First-principles data

Ca_i in amorphous Si₂N₂O (charge 0, mean over cells' lowest sites) was studied in r²SCAN (remark: this method missed its lab check; a learned potential made the glass; the guest binds to a flaw of the glass in some cells), where its NN distance around Ca equals 2.26 Å.